Q: What does r2SCAN+rVV10 give for a Cl atom (in Cl4Ta; bonded to Ta, and to Al of the surface; one of 2 alike) of the adsorbed product of the step TaCl5 → TaCl4* + Cl* on bare Al(111) (coverage 0.91 per nm²) (remark: the product may have lower forms)?
A: The d(Cl–Ta) is 2.48 angstrom, the Cl–Al bond length to the surface is 2.37 angstrom and the vertical distance above the highest heavy atom of the adsorbate-free surface is 2.6 angstrom.